Calculated properties

| Compound | System | Functional | Remark | Isotropic hyperfine parameter a for ²⁷Al [MHz] | ²⁷Al anisotropic hyperfine constant b (A∥ = a + 2b) [MHz] |
|---|---|---|---|---|---|
| wurtzite AlN | Hf–Hf complex (Hf_Al–Hf_Al), charge -1, spin 1/2, about Cs symmetry, nucleus: Al with 4 N at 1.77 to 1.90 Å, 3.32 Å from the atom with the most spin | r2SCAN on HSE06 geometries | the isotropic part lacks core polarization | 43.1 | 2.63 |
| theta-Al₂O₃ | H–vacancy complex (Hᵢ–V_O), charge 0, spin 1/2, on the O site with 3 Al at a mean 1.79 Å, about Cs symmetry, nucleus: Al with 6 O at 1.85 to 2.00 Å, 3.25 Å from the atom with the most spin, mean of 2 alike | HSE06 | this charge is never the stable one; the isotropic part lacks core polarization | 17.3 | 1.16 |